Simulation summary

At the r2SCAN+U+rVV10 level, Cs<sub>2</sub>CdMnCl<sub>6</sub> [Fm-3m, no. 225] shows a volume of 27.3 Å³/atom.
According to r2SCAN, HfNiPdZn [F-43m] has a volume of 14.9 Å³/atom.
According to r2SCAN, CaCuAl<sub>4</sub> [Cmcm, no. 63] has a volume of 17.9 Å³/atom.
According to r2SCAN, Sr<sub>3</sub>Au<sub>3</sub>Zn<sub>8</sub> [C2/m, no. 12] has a volume of 20.1 Å³/atom.
At the r2SCAN level, AgGa<sub>3</sub>(BO<sub>3</sub>)<sub>4</sub> [R32, no. 155] shows a volume of 9.6 Å³/atom.
According to r2SCAN, TaNb<sub>2</sub>B<sub>2</sub> [P4/mbm, no. 127] has a volume of 12.7 Å³/atom.
At the r2SCAN level, BaAg<sub>6</sub>Ge<sub>2</sub> [P4/mmm, no. 123] shows a volume of 20.6 Å³/atom.
At the r2SCAN level, FeRh<sub>3</sub>Ir [P2<sub>1</sub>/m, no. 11] shows a volume of 13.6 Å³/atom.
At the r2SCAN+rVV10 level, SrU2S6 [P-31m] shows a volume of 27.9 Å³/atom.
At the r2SCAN level, YMg<sub>4</sub>Ga<sub>2</sub> [Cmmm, no. 65] shows a volume of 21.6 Å³/atom.
According to r2SCAN, Ca<sub>2</sub>Co<sub>3</sub>Rh<sub>2</sub>B<sub>4</sub> [Fmmm, no. 69] has a volume of 12.0 Å³/atom.
According to r2SCAN, Ba6MgAu2 [Immm] has a volume of 44.0 Å³/atom.
At the r2SCAN level, CaFeRuP2 [I-4m2] shows a volume of 15.3 Å³/atom.
At the r2SCAN level, Sr2ZnGa7 [P-4m2] shows a volume of 20.6 Å³/atom.
According to r2SCAN, Sr<sub>2</sub>Zn<sub>5</sub>Sn<sub>3</sub> [Ibam, no. 72] has a volume of 23.0 Å³/atom.
According to r2SCAN+U, Sr<sub>2</sub>PbNiO<sub>5</sub> [Cmc2<sub>1</sub>, no. 36] has a volume of 14.3 Å³/atom.